Simulation summary

DFT (r2SCAN) gives an Sb atom inserted into amorphous Si<sub>2</sub>N<sub>2</sub>O (defect charge +2, energetically preferred site of each cell, arithmetic mean over cells) (remark: this method missed its lab check; a learned potential made the glass; the guest binds to a flaw of the glass in some cells) a distance from Sb to its nearest neighbor of 2.07 Å.

DD-RSH-CAM gives the Ce<sub>Mo</sub> defect in 2H-MoS<sub>2</sub> (P6<sub>3</sub>/mmc) (remark: not converged with the cell's size; less sure for a partly filled d or f shell; a lower state may be missing; not checked against measurements) a (0/1-) CTL above the VBM of 0.23 eV and a (0/1-) CTL below the CBM of 1.23 eV.

r2SCAN+rVV10 gives the reaction O-H* + Hf(NMe2)4 → O-Hf(NMe2)3* + HNMe2 (Hf(NMe2)4 = tetrakis(dimethylamido)hafnium) at a full inhibitor layer of (dimethylamino)trimethylsilane (bound by SiMe3(NMe2) + H* → SiC3H9* + C2H7N; 2.5 per nm²) on disordered RuO2 layer on Ru(0001), with 3.8 OH per nm² (a model of ruthenium's native oxide) (1.57 nm² cell) (remark: not checked against measurements; a surface atom is drawn up, over an unknown barrier; its electronic state is in doubt; one patch of a glass that a learned potential made; the top may be a constrained point on the way into the layer) an apparent activation energy relative to the separated reactants of 0.50 eV and a shift of the transition-state energy by the inhibitor, inhibited less uninhibited surface, each at its best site of 3.83 eV.

r2SCAN+rVV10//rev-vdW-DF2 gives the sublimation Ga2(OSiMe3)2H4(s) → Ga2(OSiMe3)2H4(g) (molecular solid, C2/c, 2 f.u. per primitive cell, assumed isostructural with the aluminum analogue) (remark: the same calculation in rev-vdW-DF2 missed its lab check on differences between like compounds) a magnitude of the static lattice energy (vibrations neglected) of 87.5 kJ mol⁻¹ and a Δ<sub>sub</sub>H at 298 K (approximated by static Δ<sub>sub</sub>E − 2RT) of 82.5 kJ mol⁻¹.

rev-vdW-DF2 predicts that the band of the antisymmetric C-H stretch of CH3 bonded to Si (6 modes per cell) at the reacting site after the step O-H* + SiMe3Cl → O-SiMe3* + HCl on hydroxylated α-Al<sub>2</sub>O<sub>3</sub>(0001) slab bearing 15.3 bridging OH per square nanometer of surface (1.4 nm² surface cell) (remark: such values missed their lab check in r2SCAN+rVV10; the product may have lower forms) has an ω<sub>harm</sub> (intensity-weighted mean) of 2999 cm⁻¹.

DFT (r2SCAN) gives an O atom (bonded to 1 In and 2 Ga; 2.29 Å from the defect) at interstitial H (charge -1; as H on metal; nearest metals In at 1.8 Å, In at 1.9 Å, Ga at 2.8 Å, Ga at 3.0 Å and Ga at 3.7 Å) in amorphous In-Ga oxide (In:Ga = 3:1) (remark: not checked against measurements; a learned potential made the glass; usually not the lowest form at this charge; without the cell's charged background, about 0.2 eV higher per unit of positive charge; with the core hole its sign may differ) an initial-state O 1s core-level binding energy shift relative to the O average in the defect-free film of -0.75 eV and a ΔE<sub>B</sub>(O 1s, initial state) with respect to the same site in the defect-free cell of -0.10 eV.

DFT (r2SCAN) gives a Zn atom (with a share of the trapped electrons; neighbours O at 1.92, 2.00 and 2.18 Å; nearest metal Ga at 2.34 Å; 4.05 Å from the defect) at interstitial H (charge -1; as a hydroxyl; nearest metals Ga at 2.4 Å, In at 2.7 Å, In at 2.7 Å, In at 2.8 Å and In at 2.8 Å) in amorphous 2:1:1 indium-gallium-zinc oxide (remark: not checked against measurements; a learned potential made the glass; metals trap two of the electrons, and in HSE06 such forms are almost never as stable as charge +1; without the cell's charged background, about 0.2 eV higher per unit of positive charge; with the core hole its sign may differ) an initial-state Zn 1s core-level binding energy shift relative to the Zn average in the defect-free film of 0.52 eV and a ΔE<sub>B</sub>(Zn 1s, initial state) with respect to the same site in the defect-free cell of 0.57 eV.

HISS predicts that Hf on Ga's site near the interface of amorphous Al2O3 on amorphous InGa3Zn2O8 (2.2 Å into the amorphous InGa3Zn2O8 from interface 1) (remark: one site in one model; shallow levels aren't counted) has a stable charge state across the a-InGa<sub>3</sub>Zn<sub>2</sub>O<sub>8</sub> band gap of 1 e.